Calculated properties

Calculations on C5H5I3GaN (No. 14) (keeping the C5H5Br3GaN lattice) with rVV10 yield a bulk modulus B_0 of 26 GPa. With PET-OMat-S (machine-learned potential), we obtain for B4P2AsSb (No. 156) a bulk modulus B_0 of 130 GPa. Calculations on Sn4CdZnSr4O2S12 (No. 81) with DFT-HSE06 yield a bulk modulus B_0 of 41 GPa. Calculations on Cu3Cr (No. 139) with DFT-PBEsol yield a bulk modulus B_0 of 151 GPa. With DFT-PBEsol, we obtain for GaCuSr (No. 194) a bulk modulus B_0 of 49 GPa. With PET-OMat-S (machine-learned potential), we obtain for Ni3Co5Pt2 (No. 156) a bulk modulus B_0 of 203 GPa. Calculations on ordered Ta0.2Nb0.8W (No. 123) with DFT-r2SCAN yield a bulk modulus B_0 of 247 GPa. With PET-OMAD-S (machine-learned potential), we obtain for In4SnSe8 (R3m) a bulk modulus B_0 of 43 GPa.